First-principles data

Q: What does DFT (r2SCAN) give for YAu4Ag2 (space group I4/mmm) (+1% biaxial strain parallel to (001))?
A: The strain normal to the (001) plane is -0.955 %.

Q: What does DFT (r2SCAN) give for MgCd6ZnS8 (space group P-42m) (under 1 GPa)?
A: The volume is 23.9 Å³/atom.

Q: What does DFT-PBEsol give for Pb5HgSSe5 (space group R3)?
A: The formation energy is -0.36 eV/atom.

Task: estimate the DFT (r2SCAN) result for C13H11Br2N2Sb (space group Cm) (+2% (001) biaxial strain, out-of-plane dimension fixed).
Answer: energy relative to the unstrained cell 0.581 meV/atom and mean in-plane stress, positive in tension 0.311 GPa